Calculated properties

MgZn3SnO6 in R3m; SevenNet-l3i5 (machine-learned potential) (remark: without LO-TO splitting); maximum zone-center phonon frequency (no LO-TO splitting) 541 1/cm
LaRu2P2 in I4/mmm, +2.4% biaxial strain in the (110) plane; LAK; density of states N(E) averaged over approximately E_F ± 0.2 eV 0.564 states/eV per atom; strain energy 16.50 meV per atom; average in-plane normal stress (+ tensile, − compressive) 5.837 GPa
B1 ScN; DFT (PBEsol); density of states N(E) averaged over approximately E_F ± 0.2 eV 0.031 states/eV per atom; Hill shear modulus 166.3 GPa; E_Hill 396.3 GPa; C11 429.3 GPa; C12 106.4 GPa; C44 169.7 GPa
Ni in Fm-3m, -0.75% uniaxial strain along [110]; RPBE; calculated band gap E_g 0.00 eV [lab value: unstrained Ni (Fm-3m): band gap 0 eV (a metal, no gap)]
C1 Si6 Sn1 in P4̄2m, +2.25% uniaxial strain along [001]; DFT-LDA; volume per atom 18.5 A^3/atom
Al1 Cu1 Ni2 in P3m1, on the lattice of Ni2CuSn; DFT (PBE); average nearest-neighbour interatomic distance 2.554 Å
Mo2 S4 Se2 W1 in P3m1, +1.5% uniaxial strain along [1-100]; GFN1-xTB (tight binding) (remark: doubtful: it relaxed to a cell whose proportions differ from the given one's by over 8%); hole effective mass m_h* harmonically averaged over directions 0.694 mₑ; strain energy 1.852 meV per atom; longitudinal stress in uniaxial tension (+) or compression (−) 2.173 GPa
ordered NiGe₀.₅Si₀.₅ in Pmc2₁, +2% uniaxial strain along [001]; MACE-MPA-0 (machine-learned potential); volume per atom 12.9 A^3/atom